First-principles data

Ti2Cd (C2/m) | r2SCAN | electronic DOS in a window of about ±0.4 eV centered on the Fermi energy: 0.671 states/eV per atom
MgCu3Zn2 (#194) | optPBE-vdW | calculated E_gap: 0.0 eV
red lead (Pb3O4), Ag-on-Pb substitution (3-fold site), 1-in-12 replacement | LDA | net spin magnetic moment per cell: 1 μB | highest spin magnetic moment among all atomic sites: 0.354 μB
In7P6Sb (#8) | HSE06 | calculated HOMO-LUMO energy gap ΔEHL: 0.080 eV
TaV4Mo5 (#123) | PET-MAD-S 1.6 (machine-learned potential) | elastic stiffness coefficient c44: 49.50 GPa | νH: 0.334 | polycrystalline longitudinal sound velocity: 5.209 km s⁻¹ | aggregate shear-wave velocity VS: 2.600 km s⁻¹ | θD from elastic constants: 352.3 K
LaPt (#63) | PBEsol | average volume per atom: 24 Å³ per atom
CsCuF3 (I4/mcm) | PET-MAD-S 1.6 (machine-learned potential) | bulk modulus: 40 GPa
LaAgMo2O8 (I-4), W substituting for Mo (site 1 of 2), 25% W | DD-r²SCANH | calculated largest Eg near the Fermi energy: 5.183 eV | calculated HOMO-LUMO energy gap ΔEHL: 5.183 eV
RbLiSnBr5Cl (P1) | r2SCAN | formation energy from the elements: -1.4 eV per atom
LaCuGa (#157), neutral vacant Cu site (next to 3 Ga and 6 La), 27-atom host supercell, chemical potentials taken from the elemental phases | HSE06 (remark: doubtful: it includes the strain energy of another functional's geometry) | E_form: 0.2 eV
Ba2CaMoO6 (#12), (010) facet, film thickness 11.7 Å | PBEsol | ionization potential (IP): 5.1 eV
YAuCuSi2, (100) film, about 10 Å thick | r2SCAN | electronic DOS in a window of about ±0.2 eV centered on the Fermi energy: 0.361 states/eV per atom
BaMg3La2 (P4/mmm), (110) surface, 11.3 Å film | BEEF-vdW (remark: doubtful: it includes the strain energy of another functional's geometry) | surface formation energy: 0.7 J m-2
Mg2SbAs3 (Cmc21) | LAK | median optical transition energy E_med: 4.022 eV
Cs2RbTcO4 (#121) | HSE06 | calculated E_gap: 2.3 eV
ordered Cd0.2Hg0.2Zn0.6Te (#160), (11-20) facet, film thickness 4.4 Å | BEEF-vdW | conduction band minimum below the vacuum level: 3.7 eV
Fe2Ge, (10-10) film, about 11 Å thick, with platinum in place of the outermost iron | HSE06 | calculated E_gap: 0.0 eV
Sn3Ge4Si5 (#1), neutral vacant Ge site (site 4 of 4), supercell of 24 atoms | HSEsol | electronic DOS in a window of about ±0.4 eV centered on the Fermi energy: 0.155 states/eV per atom
MgAg2SiS4 (I-42m) | DD-RSH-CAM | calculated E_gap: 3.1 eV
Ba2NiO4 (#139), neutral Ba interstitial, supercell of 35 atoms | r2SCAN | max. displacement of host atoms: 0.541 Å
NaTl2AlF6 (#225), Zn-on-Tl substitution, 1-in-8 replacement | HSE06 | substitution energy E_sub: 2.0 eV
AsSe2 (#12), Sb-on-Se substitution (site 3 of 4), 1-in-24 replacement | r²SCAN+D3(BJ) | lattice parameter a: 15.80 Å | cell length b: 3.848 Å | unit-cell edge length c: 12.24 Å | mean separation between the doped site and its nearest neighbour (NN): 2.543 Å | volumetric strain based on volume per atom: 1.385 %
KMnCl3 (#140), neutral vacant Cl site (2-fold site), 30-atom host supercell, chemical potentials taken from the elemental phases | LDA (remark: doubtful: it includes the strain energy of another functional's geometry) | E_form: 4.2 eV
Mn2Rh6B (#225) | PBEsol (remark: without LO-TO splitting) | highest optical phonon frequency at Γ: 672 cm^-1
SrCuZn3 (C2/c), K substituting for Sr, 1 in 6 | r2SCAN | substitution energy E_sub: 1.6 eV
fluorite-type PtAl2, Ag-on-Al substitution, 1-in-16 replacement | HSE06 | electronic DOS in a window of about ±0.4 eV centered on the Fermi energy: 0.337 states/eV per atom
FeTi2Si2 (#12) | r2SCAN | formation energy from the elements: -0.7 eV per atom
ordered In0.25Ga0.75Se (#25), neutral vacant Se site (site 1 of 4), supercell of 32 atoms | LDA | calculated largest Eg near the Fermi energy: 0.332 eV | calculated HOMO-LUMO energy gap ΔEHL: 0.332 eV
InAl5As3Sb3 (P3m1) | r2SCAN | lattice parameter a: 4.246 Å | unit-cell edge length c: 20.81 Å
CaO4 (#10) | PBEsol | lattice parameter a: 3.203 Å | cell length b: 3.216 Å | unit-cell edge length c: 6.165 Å | density ρ: 2.741 g/cm³ | mean distance to the closest neighbouring atom: 1.569 Å | angle β between the conventional lattice vectors a and c: 96.78 degrees
GeSSe (Pmm2), sheet, 1 layer | HSE06+BSE | exciton binding energy (lowest direct state): 0.945 eV
CaGaAl2 (#62) | TM (remark: doubtful: it includes the strain energy of another functional's geometry) | formation energy from the elements: -0.3 eV per atom